Calculations on RuO2 [P42/mnm] (rutile-type structure, in shear on (010) along [001], other stresses relaxed) with RPBE (remark: not checked against measurements; in r2SCAN an instability sets in before the peak; the crystal gives way abruptly) yield a γ_eng at τ_peak of 24.5 %.
With DFT-r2SCAN, we obtain for In substituting for W in amorphous Ta40W35Si25 (average over sites) (remark: not checked against measurements; a learned potential made the glass; only 2 sites gave a value) a substitution energy with bulk In and bulk W as reference states of 1.27 eV.
With binary-encounter-Bethe (BEB) theory on G0W0 levels//ωB97X-D3(BJ), we obtain for gaseous C5F10O (name: perfluoro(3-methyl-2-butanone)) (remark: not checked against measurements) a total electron-impact ionization cross section at 15 eV of 0.173 Å², a total electron-impact ionization cross section at 20 eV of 1.90 Å², a total electron-impact ionization cross section at 30 eV of 7.58 Å², a total electron-impact ionization cross section at 50 eV of 14.6 Å², a total electron-impact ionization cross section at 70 eV of 17.8 Å² and a total electron-impact ionization cross section at 100 eV of 19.4 Å².
Calculations on a Cd_Ti center in orthorhombic TiSi2 [Fddd] (rich limits from the elemental reference phases or the onset of spontaneous vacancy formation, neglecting secondary compound phases) with PBEsol on r²SCAN geometries (remark: not checked against measurements) yield a Cd impurity formation energy in the Ti-rich limit, referenced to bulk Cd of 4.05 eV and a Cd impurity formation energy in the Si-rich limit, referenced to bulk Cd of 2.05 eV.
With PBEsol ΔSCF on r²SCAN+rVV10 geometries, we obtain for a surface Al atom (bonded to F and 3 N; 1.7 Å below the adsorbate-free surface's top heavy atom; one of 3 alike) beside intact adsorbed SiMe3Cl on AlN(0001) surface with three F atoms per four surface Al atoms (coverage 1.00 × 10¹⁴ cm⁻²) (remark: its lab check passed, but had no case like this; the slab has an unscreened polarization field; the slab's own field lowers the top's lines by roughly 0.55 eV against the substrate's; its calibration, in a metal, may not carry over; at best metastable, as a reacted form is lower; a bond of the surface opens) a BE(Al 2p3/2) relative to E_vac of the surface prior to adsorption (single-line experimental calibration) of 79.56 eV.
Calculations on an unsupported (101) film with a thickness of 1.12 nm, made of tetragonal Mo2N [I41/amd] (conduction along [1-1-1] at 300 K, slab of 18 atomic layers cleaved to leave Mo 0.94 Å above the underlying Mo/N plane on each face) with RPBE on rescaled r²SCAN geometries (remark: not checked against measurements) yield a width-normalised ballistic conductance for a chemical potential shift of -0.2 eV of 5.49 G₀/nm, a width-normalised ballistic conductance for a chemical potential shift of -0.1 eV of 4.95 G₀/nm, a width-normalised ballistic conductance for a chemical potential shift of +0.1 eV of 6.11 G₀/nm and a width-normalised ballistic conductance for a chemical potential shift of +0.2 eV of 7.47 G₀/nm.
Calculations on cubic CaO [Fm-3m] (under uniaxial tension along [111], all other stress components relaxed) with DFT-r2SCAN (remark: past the first instability in r2SCAN) yield an E_strain at tensile strain ε = 50% of 1672.7 meV atom⁻¹.
Calculations on F on O's site in amorphous In-Ga-Zn oxide (In:Ga:Zn = 1:3:2) (mean over sites) with HISS (remark: a learned potential made the glass; not checked against measurements) yield a Fermi level, counted upwards from the conduction band minimum, at which the ion takes two electrons and parts into a neutral O vacancy and a distant ion (charge +1) of -0.09 eV.
Calculations on the aqueous reaction H3PO4 + H8O13Si8 (SMILES O[Si]12O[SiH]3O[SiH]4O[SiH]5O[SiH](O3)O[SiH](O[SiH](O5)O[SiH](O4)O1)O2) → H2O + H9O16PSi8 (SMILES O=P(O)(O)O[Si]12O[SiH]3O[SiH]4O[SiH]5O[SiH](O3)O[SiH](O[SiH](O5)O[SiH](O4)O1)O2) (undissociated molecules at 1 mol/L in pure water, no explicit solvent) with ωB97M-V/C-PCM//B3LYP-D4 (remark: checked against only a few measurements) yield a free energy of reaction ΔGr (T = 25 °C) of 17.3 kJ mol⁻¹.
With ωB97M-V//ωB97X-D3(BJ), we obtain for the reactant complex of the gas-phase ligand exchange TaH3Cp2 + AlCl3 → TaH3CpCl + AlCpCl2 (singlet) (remark: not checked against measurements) an enthalpy relative to the separated reactants at 298 K of -130.8 kJ mol⁻¹.
With G₀W₀@r²SCAN + r²SCAN relaxation energies, we obtain for a C_In center in cubic ordered In0.25Al0.75P [P-43m] (atomically ordered alloy) (remark: a charge may not be stable; the host's gap may be too narrow; not converged with the cell's size; not checked against measurements) a (1+/0) thermodynamic transition level above the valence band edge of 1.81 eV and an acceptor ionization energy (0/1−) of 1.91 eV.
Calculations on the Al_C–O_C complex in cubic diamond (C) (charge 0, spin 1/2, about Cs symmetry, nucleus: C with 3 C at 1.48 to 1.50 Å, with the most spin) with r²SCAN on HSE06 geometries (remark: in a test radical the isotropic part was over 25% off the all-electron value) yield an isotropic ¹³C hyperfine coupling constant of 194 MHz and a dipolar ¹³C hyperfine coupling constant T (A∥ = a_iso + 2T) of 80.4 MHz.
Calculations on dissociation of adsorbed Ni(CH2CHCH2)2 into adsorbed Ni(CH2CHCH2)(CH2CHCH) and adsorbed H on Ni-terminated δ-Ni2Si(100), axes ordered b < a < c, at a N(CH3)2 precoverage of 2.9 nm⁻² (supercell area of 1.05 nm²) with harmonic transition-state theory on rev-vdW-DF2 (remark: this method missed its lab check on clean surfaces' barriers; the layer rearranges into a higher form than its reference, and a lower one may exist; an adsorbed state may be short-lived; may be too fast, as any rise to the separated fragments isn't counted) yield a log10 k_fwd (s⁻¹) at 200 °C of 5.9, a log10 k_fwd (s⁻¹) at 300 °C of 7.1 and a log10 k_fwd (s⁻¹) at 400 °C of 7.9.
With PBEsol ΔSCF on r²SCAN geometries, we obtain for an N atom (bonded to 5 Ti at 2.05 to 2.12 Å; 2.2 Å from the defect's centre; 4.3 Å into the electrode from the electrode's other outer plane) at a Ti vacancy (4.3 Å into the electrode from the electrode's outer plane) in a stack of stack of ZrO2 (monoclinic, (010) orientation) between TiN(001) electrodes with its oxygen content raised by 5.5 atoms/nm² (remark: atoms' shifts narrowly missed their lab check; one small model of the interface) a N 1s BE (vs. EF, calibrated to one measured line) of 396.84 eV, a ΔEB(N 1s) relative to the electrode-interior average without the defect of -0.56 eV, a N 1s initial-state shift with respect to the average binding energy in the electrode interior of the defect-free stack of -0.51 eV and a final-state contribution to the N 1s core-level shift relative to the mean line inside the electrode without the defect of -0.05 eV.
With r²SCAN+rVV10, we obtain for the etch step HF(g) → F (on 1 Zr) + H (on 1 O) (HF splitting its H-F bond, starting over Zr and O) on fluorinated monoclinic ZrO2(001), with 7.5 bridging F per nm² (cell area 1.07 nm²) a ZPE correction to ΔE_rxn (product relative to separated reactants) of 0.10 eV.
Calculations on interstitial Ru in alpha-Al2O3 [R-3c] (charge 0, spin 1, about S6 symmetry, nucleus: Ru with 2 Al at 2.20 Å and 6 O at 2.22 Å, part of the defect and with the most spin) with r²SCAN on HSE06 geometries (remark: transition-metal guests' couplings missed their lab check; the ground state is unsure; the orbital term is left out, and may be large) yield a ¹⁰¹Ru isotropic hyperfine constant of 139 MHz and a dipolar hyperfine coupling T of ruthenium-101 (A∥ = a_iso + 2T) of 5.03 MHz.
With RPBE, we obtain for orthorhombic ZrSi2 [Cmcm] (C49 (axes c < a < b), (100)-plane shear along [001], relaxed shear with all other stresses zero) (remark: the same calculation in r2SCAN missed its lab check; in r2SCAN an instability sets in before the peak) a theoretical shear strength at the first true-stress peak of 16.7 GPa.
Calculations on a near-interface V_O–H complex for Hf0.5Zr0.5O2/SiO2 on Si(001) (0.1 Å into the amorphous SiO2 from interface 2, the first interface of SiO2 with Hf0.5Zr0.5O2) with DFT-r2SCAN (remark: one site in one model; not checked against measurements) yield an energy released on binding a free H atom, with the defect in charge state +1 both before and after of 3.65 eV, an E_bind (isolated H atom reference, EF = E_VBM(Si), > 0 if bound) of 2.99 eV, a H detachment energy to a free atom (electron chemical potential at Si midgap, positive if bound) of 3.37 eV and an energy gained on binding a free hydrogen atom when the Fermi level lies at the conduction band minimum of silicon of 3.64 eV.
With HISS, we obtain for H interstitial in amorphous In-Sn-O (In:Sn = 5:1) (155-atom supercell, sample 4, EF at the CBM, referenced to ½H2) (remark: a learned potential made the glass; not checked against measurements) a formation energy at the most stable site in charge state +1 of -1.57 eV and a most-stable-site formation energy (charge -1, only hydridic H counted at -1) of 0.40 eV.
With DD-r²SCAN, we obtain for the C_As–V_As complex in zincblende GaAs (N↑ − N↓ equivalent to 1 μB at q = -1 and 0 μB at q = -2) (remark: one charge is never the lowest (negative U); the pair isn't bound at some charges; such values missed their lab check) a lattice relaxation energy in charge state -1, starting from the relaxed structure of charge state -2 of 0.71 eV and a lattice relaxation energy in charge state -2, starting from the relaxed structure of charge state -1 of 0.42 eV.
Calculations on MoI4* + SiCl3* → MoI3* + SiCl3I* on Mo/Si-terminated t-MoSi2(110) with optB88-vdW//rev-vdW-DF2 (remark: the same calculation in rev-vdW-DF2 missed its lab check) yield an energy barrier measured from the isolated adsorbed reactants of 0.76 eV.
With RPBE//rev-vdW-DF2, we obtain for AlH(CH3)2* → AlH(CH3)* + CH3* on the Al/Ir-terminated IrAl(110) surface with 3.9 preadsorbed Al atoms/nm² (supercell area of 1.02 nm²) (remark: this method puts whole depositions too far uphill; it may split as it lands; an adsorbed state may be short-lived) a ΔE_rxn (species adsorbed separately) of -0.97 eV.
Calculations on substitutional carbon on the silicon site in the vicinity of the polar-face 4H-SiC/SiO2 interface (1.3 Å into amorphous SiO2 from interface 2 (C face, (000-1), of 4H-SiC), site bonded to 4 O) with DFT-HSE06 (remark: one site in one model; a metastable level; includes a wider rearrangement of the stack; involves a charge that breaks a bond of the interface's own; this method missed its lab check; includes rebonding) yield a vertical -1-to--2 level measured from the valence band maximum of 4H-SiC of 3.39 eV, an ionic relaxation energy in charge state -2 after a vertical transition from charge state -1 of 0.98 eV, a vertical -2-to--1 level measured from the valence band maximum of 4H-SiC of 1.66 eV, an ionic relaxation energy in charge state -1 after a vertical transition from charge state -2 of 0.75 eV and a mass-weighted displacement ΔQ between charge states -1 and -2 of 10.9 amu^½ Å.
Calculations on the Al_Si–N_C complex in 4H-SiC (4H polytype, charge 0, on the Si site with 4 C at 1.88 to 1.89 Å and the C site with 4 Si at 1.88 to 1.90 Å, atom: N with 3 Si at 1.86 to 1.87 Å and 1 Al at 2.00 Å, part of the defect) with HSE06 ΔSCF on r²SCAN geometries (remark: such values missed their lab check) yield a ΔEB(N 1s) relative to N_C (q = +1) of -0.85 eV.
With DFT-HSE06, we obtain for P on Si's site in Si2N2O [Cmc21] (net spin 0 μB at charge -1 and 1 μB at charge -2) (remark: it has rearranged away from the named sites; one charge is never the lowest (negative U); such values missed their lab check) a lattice relaxation energy in charge state -1, starting from the relaxed structure of charge state -2 of 2.46 eV, a S (q = -1, from the q = -2 geometry) of 41, an effective vibrational energy ħΩ of the charge -1 state along the -1/-2 configuration coordinate of 57 meV, an effective vibrational energy ħΩ of the charge -2 state along the -1/-2 configuration coordinate of 26 meV and a PL band width W(0 K) for hole capture by the -2 state of 0.58 eV.
Calculations on Al on Sn's site in rutile SnO2 [P42/mnm] with DFT-HSE06 (remark: the carriers may be the host's own; a charge may not be stable; a further charge may be stable; not checked against measurements) yield a most positive thermodynamically stable charge state of 3 e.
Calculations on hydrolysis of the Si–O bond in the SiO2 cluster model SiF3-OSiH3 by H2O in aqueous solution (neat H₂O, associative path, 6 added explicit H₂O) with ωB97M-V/SMD//B3LYP-D4 (remark: this method missed its lab check; rough, as its top isn't a saddle) yield a gas-phase electronic term ΔE‡_gas of the Gibbs energy of activation at 25 °C of -73.5 kJ mol⁻¹, a continuum solvation component of the Gibbs free energy barrier at 25 °C of 123.0 kJ mol⁻¹, a zero-point energy contribution to the Gibbs free energy of activation at 25 °C of -10.9 kJ mol⁻¹, a thermal enthalpy contribution to the Gibbs free energy of activation at 25 °C of 2.5 kJ mol⁻¹ and an entropic contribution (−TΔS‡) to the Gibbs free energy of activation at 25 °C of -9.3 kJ mol⁻¹.
Calculations on an ordered monolayer of the thiol C11H24OS (R-SH → RS* + ½ H2, R = 11-hydroxyundecyl) on bare Ni(111) with BEEF-vdW on rev-vdW-DF2 geometries (remark: not checked against measurements; a small difference, which magnifies errors) yield an energy change per molecule added on taking the packing density from 3.85 to 4.81 per nm² (negative if energy is released) of -2.6 eV and an energy change per molecule added on taking the packing density from 4.81 to 5.50 per nm² (negative if energy is released) of -1.9 eV.
Calculations on the ligand transfer O* + SiF4 → O-SiF3* + F*, which hands F to a top Mg atom (originally bonded to 5 O) on clean MgO(100) slab (1.41 nm² supercell) with RPBE//r²SCAN+rVV10 (remark: not checked against measurements; a halogen has also taken the site of a surface O) yield a reaction energy from the separated reactants to the product, at the best site found of -0.72 eV.
Calculations on the band of the rock of CH3 bonded to Si (the 3rd highest in wavenumber of 3 such; one mode per cell) at the reacting site after the step N-H* + SiMe3(NMe2) → N-SiMe3* + HNMe2 on (NH2 + H)/GaN(10-10) at full coverage (one NH2 atop each surface Ga, one H atop each surface N) (1.0 nm² surface cell) with DFT-PBEsol (remark: not checked against measurements; another conformer than in r2SCAN+rVV10; the product may have lower forms; rough, from few k-points) yield an in-plane IR intensity per cell (x + y) of 3.8 km/mol.
With harmonic transition-state theory on RPBE//rev-vdW-DF2, we obtain for the reaction CH2NH* → CH2N* + H* on Al-terminated Ni2Al3(10-11) (remark: the surface itself rearranges) a log10 k_fwd (s⁻¹) at 200 °C of -3.0, a log10 k_fwd (s⁻¹) at 300 °C of -0.2, a log10 k_fwd (s⁻¹) at 400 °C of 1.9, a log10 of the reverse rate constant in s⁻¹ at 300 °C, per site at unit coverages of -1.1 and a common logarithm of the reaction probability per molecule striking the surface from the gas at 300 °C of -0.8.
Calculations on a single P adatom on Fe(100) with RPBE yield a shortest adatom–Fe bond length at the saddle point of the hop with the lowest activation energy of 2.13 angstrom, an elevation above the unadsorbed surface's outermost atom at the activated state of the easiest hop of 0.80 angstrom, a QTAIM (Bader) charge at the saddle point of the lowest-barrier hop of -0.66 e and a Hirshfeld spin moment (absolute value) of the diffusing adatom at the top of the lowest hopping barrier of 0.08 μB.